La4Ag3Ga [P4/mmm] was studied in r2SCAN meta-GGA, where its color coordinate L* equals 79, its a* coordinate in CIELAB color space equals -1, its CIELAB b* (+ yellow, − blue) equals 6 and its chroma C* equals 6.
Within r²SCAN+rVV10, CsAgMnTe3 [P21/m] is found to have an average Bader charge of Cs of 0.76 e, an average Bader charge of Ag of 0.10 e, an average Bader charge of Mn of 0.92 e and an average Bader charge of Te of -0.59 e.